Crystal & Space group & Functional & Density of states within about 0.4 eV of the Fermi energy [states/eV per atom] \\
\hline
RuCoAl2 & Pmm2 & r²SCAN+SOC & 0.539 \\